Simulation summary

According to GGA-PBEsol, intergranular diffusion of nickel along the Σ3(111)[1-10] symmetrical tilt boundary of bcc tungsten (remark: the same calculation in r2SCAN missed its lab check) has a Ni interstitial(cy) migration barrier along [1-10] of 2.64 eV and a Ni interstitial(cy) migration barrier along [11-2] of 2.64 eV.